Calculated properties

r2SCAN meta-GGA gives MnRh₂O₄ (Fd3̄m) an avg. screening shift (O 1s) of 0.54 eV.

r2SCAN meta-GGA predicts that SnNb₂O₆ (C2/c) has an avg. screening shift (O 1s) of 1.03 eV.